Calculated properties

## Mg2ZnS3 [Cc], carriers: electrons
PBEsol, with the gap widened to HSE06's results
electronic permittivity with the gap widened to HSE06's: 4.1
static permittivity with the gap widened to HSE06's: 7.0